Simulation summary

trigonal Ni2Al3 [#164], vacancy-assisted Y migration, on Ni's site, paired with a vacancy of Ni; optB86b-vdW on r²SCAN geometries (remark: not checked against measurements; activation energies built on it missed their lab check); Em in the (001) plane 3.08 eV; upper bound on the barrier to 3D long-range migration, Em 3.20 eV; highest saddle-point energy for solute jumps, relative to the most stable solute–vacancy pair 3.08 eV
InP(110) clean surface, reaction Zn(CH3)2(g) → ZnCH3* + CH3* (dissociative adsorption; ZnCH3 goes to the P atom and CH3 to the In atom) at two top atoms that face each other across a trough (bare In and bare P), 1.47 nm² cell; rev-vdW-DF2//r²SCAN+rVV10 (remark: not checked against measurements); E_ads of the unreacted molecule (negative = bound) -0.63 eV; overall reaction energy, from the separated reactants to the product -0.66 eV
HfZrO4 [Pc], Ga on Hf's site next to N on O's site, polar orthorhombic phase, Hf and Zr in alternate (001) planes, charge +1, spin 1/2, on the O site with 2 Hf and 1 Zr at a mean 2.11 Å, about C1 symmetry, nucleus: N with 1 O at 1.38 Å, 1 Ga at 1.92 Å and 1 Zr at 2.40 Å, part of the defect and with the most spin; PBEsol on HSE06 geometries; ¹⁴N isotropic hyperfine coupling constant 23.4 MHz; nitrogen-14 anisotropic hyperfine parameter (A∥ − a)/2 37.3 MHz; e²Qq/h (¹⁴N) -4.73 MHz; site spin magnetisation (Voronoi-cell integration) 0.726 electrons
bare NiAl(110) surface, ordered monolayer of the phosphonic acid C8H19O3P (R-PO(OH)2 → RPO3H* + ½ H2, R = octyl); r²SCAN+rVV10 on rev-vdW-DF2 geometries (remark: this kind of calculation missed its lab check); grafting density σ with the lower energy per molecule (tested at 3.46 and 4.33) 4.33 molecules/nm²
amorphous SiO2 with 4.1 OH per nm², band of the bend of OH bonded to Si (the higher in wavenumber of 2 such; one mode per cell) at the reacting site after the step O-H* + Si(nPr)(OMe)3 → O-Si(OMe)3* + C3H8, 1.5 nm² cell; r²SCAN+rVV10 (remark: such values missed their lab check in r2SCAN+rVV10; one small patch, and a learned potential made the glass; the product may have lower forms); harmonic vibrational wavenumber ν̃ 1192 cm-1; harmonic frequency of the deuterated isotopologue (D replacing H) 877 cm-1
a-In-Ga-O (cation ratio In:Ga = 1:2), O atom (bonded to 2 In and 1 Ga; 3.27 Å from the defect) at an O vacancy (charge 0; the missing O was bonded to 1 In and 2 Ga; nearest metals Ga at 1.2 Å, In at 2.2 Å, Ga at 2.6 Å, Ga at 2.8 Å and Ga at 3.5 Å); DFT (r2SCAN) (remark: such values missed their lab check; a learned potential made the glass; the sign means little, as η is near 1); oxygen-17 quadrupolar coupling C_Q 4.19 MHz; EFG asymmetry parameter η 1
HfSiO4 [I41/amd], Si on Hf's site next to Ti on Hf's site, in its lowest form at each charge; DD-r²SCAN (remark: not checked against measurements); V_rel (q = -1, EF = VBM) -9.7 Å3; relaxation volume of the defect with charge -1, electron chemical potential at the CBM -13.6 Å3
trigonal Nb2N [#162], vacancy-assisted Bi migration, on Nb's site, paired with a vacancy of Nb; PBEsol on r²SCAN geometries (remark: not checked against measurements; activation energies built on it missed their lab check); Em in the (001) plane 4.30 eV; upper bound on the barrier to 3D long-range migration, Em 4.63 eV; highest saddle-point energy for solute jumps, relative to the most stable solute–vacancy pair 4.30 eV
gas-phase abstraction Ta((CH3)3CN)(N(CH3)2)3 + CH3 → Ta(CH3C(CH2)(CH3)N)(N(CH3)2)3 + CH4; r²SCAN-D4//ωB97X-D3(BJ) (remark: the same calculation in ωB97M-V missed its lab check on activation energies); enthalpy barrier at 298 K with respect to the free reactants on the doublet potential energy surface 39.3 kJ mol⁻¹
hydroxylated (-111) surface of monoclinic HfO2 with 2.3 terminal OH/nm² and 2.3 bridging OH/nm², band of the symmetric Hf-O stretch of OH bonded to two Hf (mixed with the bend of OH bonded to two Hf; Hf-O stretch of OH bonded to two Hf; 2 modes per cell) at the reacting site after the step O-H* + HfCl4 → O-HfCl3* + HCl, 1.3 nm² cell; DFT (PBEsol) (remark: such values missed their lab check in r2SCAN+rVV10; the product may have lower forms; less sure, as it couples to atoms that were held); intensity-weighted mean harmonic frequency 482 cm-1
SiH3CH3* → CH3* + SiH3* over CoSi(100) terminated by Co and Si, CH2CHCH2 precoverage 3.4 nm⁻², 1.17 nm² cell; r²SCAN+rVV10//rev-vdW-DF2 (remark: the same calculation in rev-vdW-DF2 missed its lab check on clean surfaces' barriers; the layer rearranges into a higher form than its reference, and a lower one may exist; the slab's lower magnetic state isn't used); transition-state energy relative to the adsorbed reactant 1.11 eV; Ea,rev (from separately adsorbed products) 0.90 eV; apparent activation energy relative to the gas-phase reactant 0.21 eV
hydroxylated α-Al2O3(0001) surface with 15.3 bridging OH groups per nm², adsorbed product of the step O-H* + (O)2ZrCl2* → (O)3ZrCl* + HCl (earlier: ZrCl4 binds at O-H and loses Cl as HCl, then the grafted group loses Cl as HCl to another O-H), coverage 0.73 per nm²; r²SCAN on r²SCAN+rVV10 geometries (remark: the product may have lower forms); adsorbate-induced VL shift vs. the surface before adsorption 0.99 eV
reaction SiH3CH3* → CH3* + SiH3* on Ni-terminated δ-Ni2Si(100) (axes b < a < c) precovered with 2.9 PF3 per nm², 1.05 nm² cell; r²SCAN+rVV10//rev-vdW-DF2 (remark: the same calculation in rev-vdW-DF2 missed its lab check on clean surfaces' barriers; the layer rearranges into a higher form than its reference, and a lower one may exist; the barrier may be too high, as the path starts above the reactants' lowest state); Ea,rev (from separately adsorbed products) 1.52 eV
a-In-Ga-Zn-O (In:Ga:Zn = 3:2:1) containing an O_i defect, at a site where it rests at charge 0 as a peroxide ion, with O bonded to Ga at 1.88 Å, In at 2.26 Å, and O bonded to In at 2.10 Å, In at 2.24 Å; DFT (r2SCAN) (remark: a learned potential made the glass; not checked against measurements, and a related check on crystals missed; a single hole may be bound too weakly; one site in one model); effective U of the defect -0.20 eV
the reaction SiH2I2* → SiHI2* + H* on Si-terminated NiSi2(111) precovered with 8.7 Cl per nm², 1.15 nm² cell; RPBE//rev-vdW-DF2 (remark: not checked against measurements; the surface itself rearranges; an adsorbed state may be short-lived); reaction energy E_rxn, non-interacting separate adsorbates 1.95 eV
cubic Pt [#225], freestanding 1.13-nm-thick (111)-oriented thin film, 5 atomic layers, with 7.5 H atoms/nm² adsorbed in an ordered layer on the top face; RPBE on rescaled PBEsol geometries (remark: not checked against measurements); surface binding energy per adsorbed H atom with respect to ½ H2 (negative if favourable, not ZPE-corrected) -0.30 eV
a single Ta adatom on monolayer h-BN; rev-vdW-DF2 (remark: the same calculation in r2SCAN+rVV10 missed its lab check on metal adatoms; a closer site of lower spin may have been missed; functionals disagree on its spin); atomic adsorption energy with respect to the isolated atom (negative means binding) -0.692 eV
zinc-blende ZnSe [F-43m], Pb on Zn's site; hybrid DFT (HSE06); no-phonon line energy for electron trapping by the defect in charge state +1 1.44 eV; Franck–Condon shift for electron capture at charge +1 0.34 eV; ⟨ħω⟩ (e⁻ capture, initial q = +1) 23 meV; lower bound on the Huang–Rhys factor S for electron capture in charge state +1 14.8; classical electron capture barrier ΔEb (initial charge +1) 0.88 eV; peak emission energy Eem for electron capture at charge +1 (if radiative) 1.10 eV
Al2O3 on 4H-SiC(0001), O atom (bonded to 3 Al at 1.78 to 2.08 Å; 1.9 Å from the defect's centre; 2.5 Å into the amorphous Al2O3 from the interface at the C face (000-1) of 4H-SiC) at an O vacancy (charge +2; 2.1 Å into the amorphous Al2O3 from the interface at the C face (000-1) of 4H-SiC) in a stack; PBEsol ΔSCF on HSE06 geometries (remark: atoms' shifts narrowly missed their lab check; one small model of the interface; includes a wider rearrangement of the stack); O 1s CLS vs. the same atom with the defect absent 0.85 eV; O 1s initial-state shift referenced to the same atom without the defect 1.36 eV; final-state contribution to the O 1s core-level shift relative to the same atom without the defect -0.51 eV
outward diffusive transport of O at the mixed Al–Ru termination of RuAl(110), the most weakly bound atom of an adsorbed layer of 5.3 O atoms/nm² (4 per cell), with the others left on the surface, from its most stable site up to 2.15 Å deep to that on the surface; BEEF-vdW + harmonic transition-state theory on rescaled rev-vdW-DF2 geometries and vibrations (remark: not checked against measurements); log₁₀ rate constant (s⁻¹) at 200 °C 12.4; log₁₀ rate constant (s⁻¹) at 300 °C 12.5; log₁₀ rate constant (s⁻¹) at 400 °C 12.5
polar orthorhombic ZrO2 (space group 29) with cation-site Ho at 12.5% and compensating O vacancies on 3.12% of the O sublattice, stress-free, one quasi-random Zr28Ho4O62 cell, single domain, axis 1 the long one and 3 along the polarization as counted from fluorite; DFT (r2SCAN) (remark: not checked against measurements; a more distorted form of the stress-free polar phase is lower); elastic modulus C11 330 GPa; elastic modulus C22 361 GPa; elastic modulus C33 373 GPa; elastic modulus C23 130 GPa; elastic modulus C13 111 GPa; elastic modulus C12 136 GPa
F-terminated β-Ga2O3(010) (11.6 F/nm²), ligand transfer F* + PCl3 → Cl* + PFCl2, which hands Cl to a top Ga atom (originally bonded to 3 F and 2 O), 1.37 nm² cell; r²SCAN+rVV10 (remark: this method missed its lab check on barriers; the surface is metastable, as it has a lower form); barrier height measured from the adsorbed state 0.57 eV; transition-state energy relative to the separated reactants -0.29 eV; backward barrier from the adsorbed product state 0.87 eV
amorphous indium gallium zinc oxide with an atomic ratio of In:Ga:Zn = 4:1:1, O atom (neighbours Ga at 1.86 Å (which has 5 O), Ga at 1.89 Å (5 O), In at 2.23 Å (6 O), In at 2.29 Å (6 O)), defect-free, quenched sample 1, 1 eV broadening, energy scale calibrated to ZnO's measured peak; r²SCAN with a full core hole (remark: such values missed their lab check; a learned potential made the glass); oxygen K-edge XAS onset (0.25 Mb cross-section threshold) 532.98 eV; O K-edge XAS intensity-weighted average energy (IWAE, 528–548 eV) 538.81 eV; E_peak (O K-edge XAS, peak 1 of 2) 535.0 eV; energy of the 2nd of 2 peaks in the O K-edge XANES 538.9 eV
orthorhombic ZrSi2 [#63], point defect Y_Zr, rich limits set by the pure elements or spontaneous vacancies, ignoring other compounds; PBEsol on r²SCAN geometries (remark: not checked against measurements); Y impurity formation energy in the Zr-rich limit, referenced to bulk Y 0.51 eV; Y impurity formation energy in the Si-rich limit, referenced to bulk Y -1.77 eV
SF6 adsorbed on GaN(0001), with OH on three in four of the top Ga atoms and H2O on the rest, coverage 0.95 per nm², intact; r²SCAN+rVV10 (remark: the slab has an unscreened polarization field; the surface is metastable, as it has a lower form); Q_Bader(adsorbate), net -0.02 e; ΔE_vac on adsorption -0.04 eV
protolytic ligand substitution of SnCl4(g) with HN(CH3)2(g) that produces Sn(N(CH3)2)Cl3(g) and releases HCl(g); r²SCAN-D4//ωB97X-D3(BJ) (remark: the same calculation in ωB97M-V missed its lab check on activation energies; the saddle lies below the separated products); Δ‡H at 298 K (singlet PES, referenced to separated reactants) 22.8 kJ mol⁻¹
O adsorbed at 0.8 per nm² on Ge(100)-(2×1) with one H terminating each dimer atom, reaction O(g) → O(surface), 1.28 nm² cell; HSE06//r²SCAN+rVV10 (remark: r2SCAN+rVV10 missed its lab check on metals); mean energy change of the reaction on going from zero to this coverage -5.14 eV
monoclinic YAl3N4 [#8], point defect Pt_Al, an ordered alloy, on the 2a site with 4 N neighbours at a mean 1.95 Å; DD-RSH-CAM; zero-phonon line for hole capture in charge state -1 2.24 eV; Franck–Condon shift for hole capture at charge -1 0.65 eV; avg. phonon energy (h⁺ capture at q = -1) 59 meV; crossing-point barrier for nonradiative multiphonon hole capture by the center in charge state -1 0.98 eV; free-to-bound emission peak (radiative hole capture, initial q = -1) 1.59 eV; emission bandwidth at 300 K for hole capture by a center of charge -1 0.51 eV
the reaction MoO2Br2* → MoOBr2* + O* on Mo(321) precovered with 12.6 NH per nm², 1.11 nm² cell; optB88-vdW//rev-vdW-DF2 (remark: the same calculation in rev-vdW-DF2 missed its lab check on clean surfaces' barriers; the barrier may be far too high, as the top wasn't joined to the reactant; no saddle, as the path falls straight to the products); Ea,app along the proposed path (gas-phase reactant as reference) -3.08 eV
orthorhombic RhSi [#62], point defect Co_Rh; DFT (r2SCAN); QTAIM atomic charge q(Co) -0.14 e; local magnetic moment on Co 0.89 μB; V_rel -3.3 Å3; shortest Co-Si interatomic distance 2.36 Å; shortest Co-Rh interatomic distance 2.79 Å
solid Ga(CNtBu)(tBu)3, molecular crystal, space group P21/c, 8 formula units per primitive cell; PBE0-D4//rev-vdW-DF2 (remark: the same calculation in rev-vdW-DF2 missed its lab check on differences between like compounds); energy of sublimation in the static-lattice approximation 98.0 kJ mol⁻¹; ΔH_sub(298 K) estimated as ΔE_static − 2RT 93.1 kJ mol⁻¹; D4 London dispersion contribution to the sublimation energy (no vibrations) 102.8 kJ mol⁻¹
4H-SiC [P63mc], Mg on Si's site next to Ti on Si's site, 4H polytype, charge -1, spin 1/2, on the quasi-cubic site of Si and the quasi-cubic site of Si, about C1 symmetry, nucleus: Ti with 4 C at 1.92 to 2.03 Å, part of the defect, 4.97 Å from the atom with the most spin; PBEsol on HSE06 geometries (remark: transition-metal guests' couplings missed their lab check; the orbital term is left out, and may be large); ⁴⁷Ti anisotropic hyperfine coupling b (A∥ = a + 2b) 0.67 MHz